monoclinic PdCu<sub>2</sub> intermetallic (C2/m) (uniaxially strained by +1.2% along [100]) was studied in MACE-MPA-0 (machine-learned potential), where its E<sub>strain</sub> equals 0.555 meV per atom and its axial stress under uniaxial loading (tensile positive) equals 1.146 GPa.
Within GGA-PBEsol, tetragonal BaTeSe<sub>2</sub> (P4mm) ((001)-plane biaxial strain: +2%) is found to have an E<sub>strain</sub> of 10.55 meV per atom and an average in-plane normal stress (+ tensile, − compressive) of 2.672 GPa.
Within GGA-PBEsol, monoclinic barium strontium magnesium arsenide BaSr<sub>3</sub>Mg<sub>2</sub>As<sub>4</sub> (Cm) (uniaxially strained by +0.75% along [001]) is found to have an E<sub>strain</sub> of 0.225 meV per atom and an axial stress under uniaxial loading (tensile positive) of 0.332 GPa.
monoclinic lanthanum yttrium tantalum oxide LaYTa<sub>2</sub>O<sub>8</sub> (P2) ((001) biaxial strain, ε<sub>∥</sub> = +2.4%, ε<sub>⊥</sub> = 0) was studied in SevenNet-0+D3(BJ) (machine-learned potential), where its E<sub>strain</sub> equals 12.63 meV per atom and its average in-plane normal stress (+ tensile, − compressive) equals 6.042 GPa.
cubic titanium manganese rhodium germanide TiMnRhGe (F-43m) ((001)-plane biaxial strain: -0.8%) was studied in DFT-LDA, where its E<sub>strain</sub> equals 2.198 meV per atom and its average in-plane normal stress (+ tensile, − compressive) equals -3.511 GPa.
CrB-type scandium monosilicide (uniaxially strained by -3% along [010]) was studied in CHGNet 0.3.0 (machine-learned potential), where its E<sub>strain</sub> equals 3.969 meV per atom and its axial stress under uniaxial loading (tensile positive) equals -1.926 GPa.
Within r2SCAN meta-GGA, InGaAl3P5 (Imm2) (+1% biaxial strain in the (001) plane, other dimensions held) is found to have an E<sub>strain</sub> of 2.529 meV per atom and an average in-plane normal stress (+ tensile, − compressive) of 1.849 GPa.
tetragonal gallium aluminum nitride GaAl<sub>4</sub>N<sub>5</sub> (I4/m) (uniaxially strained by +1% along [001]) was studied in GGA-PBEsol, where its E<sub>strain</sub> equals 0.814 meV per atom and its axial stress under uniaxial loading (tensile positive) equals 3.116 GPa.
Within DFT-LDA, trigonal magnesium cadmium tin sulfide MgCdSnS<sub>3</sub> (P3m1) ((11-20)-plane biaxial strain: +0.5%) is found to have an E<sub>strain</sub> of 0.378 meV per atom and an average in-plane normal stress (+ tensile, − compressive) of 0.649 GPa.
Within MEAM (force field), cubic Co<sub>7</sub>Al intermetallic (Fm-3m) (uniaxially strained by +1.5% along [001]) is found to have an E<sub>strain</sub> of 0.961 meV per atom and an axial stress under uniaxial loading (tensile positive) of 1.761 GPa.
monoclinic Sn<sub>2</sub>CdBeSbAs<sub>3</sub> (Cm) ((001) biaxial strain, ε<sub>∥</sub> = -3.6%, ε<sub>⊥</sub> = 0) was studied in r2SCAN meta-GGA, where its E<sub>strain</sub> equals 30.82 meV per atom and its average in-plane normal stress (+ tensile, − compressive) equals -5.610 GPa.
half-Heusler PtTiGe ((110)-plane biaxial strain: +1.5%) was studied in r2SCAN meta-GGA, where its E<sub>strain</sub> equals 6.783 meV per atom and its average in-plane normal stress (+ tensile, − compressive) equals 4.033 GPa.
Within r²SCAN+D3(BJ), orthorhombic Ti<sub>2</sub>Na<sub>2</sub>RbCsO<sub>6</sub> (Amm2) (uniaxially strained by +3.6% along [100]) is found to have an E<sub>strain</sub> of 12.48 meV per atom and an axial stress under uniaxial loading (tensile positive) of 7.323 GPa.
Within CHGNet 0.3.0 (machine-learned potential), orthorhombic tungsten trioxide (WO<sub>3</sub>) (Pbcn) (uniaxially strained by +1% along [100]) is found to have an E<sub>strain</sub> of 0.908 meV per atom and an axial stress under uniaxial loading (tensile positive) of 1.696 GPa.
Within SCAN+rVV10, half-Heusler LiZnAs (F-43m) (-2% uniaxial strain along [110]) is found to have an E<sub>strain</sub> of 2.858 meV per atom and an axial stress under uniaxial loading (tensile positive) of -2.499 GPa.
Within GFN1-xTB (tight binding), rhombohedral AlGa<sub>5</sub>P<sub>2</sub>As<sub>4</sub> (R3) (+3.6% [1-100] uniaxial strain, lateral dimensions fixed) is found to have an E<sub>strain</sub> of 9.154 meV per atom and an axial stress under uniaxial loading (tensile positive) of 3.442 GPa.
trigonal barium strontium arsenide Ba<sub>2</sub>SrAs<sub>2</sub> (P-3m1) ((0001)-plane biaxial strain: -0.75%) was studied in PET-OMAD-S (machine-learned potential), where its E<sub>strain</sub> equals 0.834 meV per atom and its average in-plane normal stress (+ tensile, − compressive) equals -0.534 GPa.
AgAl3As2Te2 (P-4m2) (-1.6% biaxial strain in the (100) plane) was studied in GGA-PBEsol, where its E<sub>strain</sub> equals 4.669 meV per atom and its average in-plane normal stress (+ tensile, − compressive) equals -1.789 GPa.
Within BLYP, rhombohedral yttrium aluminum oxide YAl<sub>3</sub>O<sub>6</sub> (R3) (uniaxially strained by +0.75% along [0001]) is found to have an E<sub>strain</sub> of 0.423 meV per atom and an axial stress under uniaxial loading (tensile positive) of 1.890 GPa.
Within optPBE-vdW, orthorhombic Cu<sub>2</sub>Cs<sub>2</sub>Cl<sub>2</sub>IBr (Amm2) (+4.5% [001] uniaxial strain, lateral dimensions fixed) is found to have an E<sub>strain</sub> of 4.627 meV per atom and an axial stress under uniaxial loading (tensile positive) of 1.054 GPa.
Hf2Sn (Cmmm) (+1% biaxial strain in the (100) plane) was studied in PET-OMat-S (machine-learned potential), where its E<sub>strain</sub> equals 1.131 meV per atom and its average in-plane normal stress (+ tensile, − compressive) equals 0.923 GPa.
rhombohedral In<sub>4</sub>NAs<sub>3</sub> (R3m) ((0001) biaxial strain, ε<sub>∥</sub> = -2.4%, ε<sub>⊥</sub> = 0) was studied in PET-OMat-S (machine-learned potential), where its E<sub>strain</sub> equals 12.55 meV per atom and its average in-plane normal stress (+ tensile, − compressive) equals -3.345 GPa.
Within GGA-PBEsol, ZrRhSb (F-43m) (+1% biaxial strain in the (110) plane) is found to have an E<sub>strain</sub> of 2.990 meV per atom and an average in-plane normal stress (+ tensile, − compressive) of 2.466 GPa.
Within rev-vdW-DF2, berndtite (tin disulfide) (P-3m1) (shear strain of +2.4% between the [0001] and [11-20] directions) is found to have an E<sub>strain</sub> of 0.426 meV per atom and a shear stress of 0.247 GPa.
Within MACE-MPA-0+D3(BJ) (machine-learned potential), monoclinic BiLaNa<sub>2</sub>TeS<sub>3</sub> (Pm) (uniaxially strained by +1% along [001]) is found to have an E<sub>strain</sub> of 0.440 meV per atom and an axial stress under uniaxial loading (tensile positive) of 0.538 GPa.
Within DFT-LDA, 4H-ZnS (P63mc) (+1% uniaxial strain along [11-20]) is found to have an E<sub>strain</sub> of 0.591 meV per atom and an axial stress under uniaxial loading (tensile positive) of 0.996 GPa.
Within r2SCAN meta-GGA, Ga3AlP4 (P-4m2) (+1.5% biaxial strain in the (001) plane) is found to have an E<sub>strain</sub> of 4.040 meV per atom and an average in-plane normal stress (+ tensile, − compressive) of 2.164 GPa.
Within SevenNet-l3i5 (machine-learned potential), rhombohedral Sc<sub>4</sub>HgAs<sub>4</sub>Se (R3m) (uniaxially strained by +3% along [11-20]) is found to have an E<sub>strain</sub> of 0.444 meV per atom and an axial stress under uniaxial loading (tensile positive) of 0.021 GPa.
Within PET-OMat-S (machine-learned potential), orthorhombic magnesium zinc oxide Mg<sub>2</sub>ZnO<sub>3</sub> (Immm) (uniaxially strained by +1.6% along [001]) is found to have an E<sub>strain</sub> of 1.852 meV per atom and an axial stress under uniaxial loading (tensile positive) of 3.764 GPa.
Ba2SrRuO6 (I4/m) (-1.5% biaxial strain in the (001) plane) was studied in PET-OMat-S (machine-learned potential) (remark: not the ground state), where its E<sub>strain</sub> equals 4.109 meV per atom and its average in-plane normal stress (+ tensile, − compressive) equals -2.805 GPa.
orthorhombic magnesium orthovanadate (Mg<sub>3</sub>V<sub>2</sub>O<sub>8</sub>) (Cmce) (uniaxially strained by +3.6% along [001]) was studied in GGA-PBEsol, where its E<sub>strain</sub> equals 6.670 meV per atom and its axial stress under uniaxial loading (tensile positive) equals 5.280 GPa.
Within GFN1-xTB (tight binding), trigonal TiSi<sub>3</sub>C<sub>4</sub> (P3m1) (+2.4% [1-100] uniaxial strain, lateral dimensions fixed) is found to have an E<sub>strain</sub> of 7.030 meV per atom and an axial stress under uniaxial loading (tensile positive) of 8.173 GPa.